Computed values

AM05 run on Ca4Nb2O9 (space group P-3m1) finished: theoretical energy band gap = 3.03 eV
GLLB-SC run on half-Heusler TaFeSb, uniaxial [110] strain of +1.5% (remark: doubtful) finished: hole conductivity effective mass (directional harmonic mean) = 0.977 m_0
HSE06 run on Mn2SSe (space group P3m1) (remark: not the ground state) finished: maximum site-projected spin moment = 4.537 μ_B
PBEsol run on indium gallium sulfide InGaS2, 2D form, in-plane strain: +1%, biaxial finished: lowest zone-center optical phonon frequency (negative if imaginary) = 53.79 1/cm
PET-OMat-S (machine-learned potential) run on zinc germanium nitride (ZnGeN2) (space group R3m, no. 160), external pressure of 5 GPa finished: lowest zone-center optical phonon frequency (negative if imaginary) = 120.1 1/cm
TPSS run on GeSi9C2 (space group Cm) finished: density of states within about 0.4 eV of the Fermi energy = 0.110 states/eV per atom
AM05 run on hafnium zirconium nitride HfZrN2 (space group P3m1, no. 156) finished: energy relative to the P-6m2 ordering with 17% unlike pairs = -0.800 meV atom⁻¹
HSE03 run on GeSSe, 2D form (remark: doubtful: the step to a band edge, which was taken from another method's bands, may not hold here) finished: theoretical direct gap E_g,dir = 1.247 eV
PBEsol run on YSc2Al2N5 (space group R-3m) finished: hole conductivity effective mass (directional harmonic mean) = 0.442 m_0
rev-vdW-DF2 run on Sn4Ge7Si (space group P3m1, no. 156), [0001]–[11-20] shear strain: +2.25% finished: theoretical energy band gap = 0.00 eV
rSCAN run on In6P3As2Sb (space group P3m1, no. 156) finished: formation energy = -0.32 eV per atom
PBE run on tin germanide SnGe3 (space group P-4m2, no. 115), under biaxial strain of -1% in the (100) plane finished: theoretical energy band gap = 0.00 eV
PBE run on zirconium tantalum selenide ZrTaSe4, 2D form, in-plane strain: +1.6%, biaxial finished: work function Φ = 4.94 eV
r2SCAN run on sodium germanide NaGe5 (space group P-42_1m, no. 113), +2% uniaxial deformation along [110], cell otherwise fixed finished: density of states within about 0.4 eV of the Fermi energy = 0.187 states/eV per atom, uniaxial normal stress (compression negative) = 2.677 GPa
PBE run on SrMgOS (space group R3m, no. 160) finished: average volume per atom = 18.2 Å³/atom
rigid-ion Morse (force field) run on aluminum titanate (Al2TiO5) (space group Cmc2_1, no. 36), uniaxial [010] strain of +3% finished: strain energy per atom = 7.259 meV atom⁻¹, uniaxial normal stress (compression negative) = 7.508 GPa
CHGNet 0.3.0 (machine-learned potential) run on platinum vanadium silicide PtVSi (space group P6_3/mmc, no. 194), under biaxial strain of -1.5% in the (0001) plane finished: average volume per atom = 14.1 Å³/atom
PBEsol run on ilmenite CdSnO3 (space group R-3), +0.8% uniaxial strain along [0001] finished: average strain perpendicular to the loading direction = -0.191 %
SevenNet-0+D3(BJ) (machine-learned potential) run on Ga2SeS (space group P-6m2, no. 187) finished: formation energy = -0.64 eV per atom
rev-vdW-DF2 run on Nb4C3N (space group Pmm2, no. 25) (remark: doubtful: it includes the strain energy of another functional's geometry) finished: energy per atom referenced to the Fmm2 atomic arrangement = -0.278 meV atom⁻¹
HSE06 run on CdSeO4 (space group Cmcm), on the lattice of MgSeO4 finished: theoretical energy band gap = 4.06 eV
PET-OMat-S (machine-learned potential) run on RuCo3GeSi3 (space group R3), +1.5% biaxial strain in the (0001) plane finished: average volume per atom = 12.1 Å³/atom
PBE run on Pb8SeTe7 (space group C2/m) (remark: doubtful) finished: hole conductivity effective mass (directional harmonic mean) = 0.131 m_0
r2SCAN run on magnesium bromide (MgBr2), 2D form finished: IP = 7.61 eV